Simulation summary

compound & space group & system & theory & density of states within about 0.2 eV of the Fermi level [states/eV per atom] \\
\hline
PdTeSe & P3m1 & (11-20) surface, 7.8 Å film & DFT (PBEsol) & 0.553 \\
tetragonal HfNbC2 (110) surface & P4/mmm, #123 & 4.6 Å thick film & DFT (PBE) & 0.328 \\